DFT results

Within r²SCAN, monoclinic Tl2Ag2HgF6 (No. 12) is found to have a volume of 17.5 Å³/atom.

Within HSE06, C11H12Cl4CuN2 (C2/c) is found to have a computed E_gap of 2.93 eV.

Within r²SCAN shifted to the HSE06 gap + SOC, tetragonal AgBiOSe (No. 129) is found to have a computed excess of the optical onset over the energy gap of 0.29 eV, a direct absorption edge (α = 10 μm⁻¹) of 1.77 eV, an absorption coefficient at 589 nm from direct transitions of 22 per μm and an ideal solar cell efficiency η (thickness L = 0.5 μm, direct absorption) of 23.1 %.

Within r²SCAN, monoclinic RbLiScF5 (No. 15) is found to have a volume of 15.8 Å³/atom.

rhombohedral Sr3HgBr8 (No. 166) was studied in r²SCAN+rVV10, where its E(VB) − E(VB−1) equals 0.00 eV.

cubic perovskite KCaF3 was studied in r²SCAN, where its electron effective mass equals 0.57 m_e.

rhombohedral Cs2NpNb3O12 (No. 166) was studied in r²SCAN, where its electron occupation of the 5p subshell per cesium atom equals 6.0, its occupied Cs 5p band center relative to the valence band maximum equals -6.45 eV, its electron occupation of the 6d subshell per neptunium atom equals 1.7, its occupied Np 6d band center relative to the valence band maximum equals -3.69 eV, its electron occupation of the 5f subshell per neptunium atom equals 3.5 and its occupied Np 5f band center relative to the valence band maximum equals -2.41 eV.

V2Ni (P42/mnm) was studied in r²SCAN, where its nearest-neighbour V–V distance equals 2.26 Å and its nearest-neighbour Ni–Ni distance equals 2.39 Å.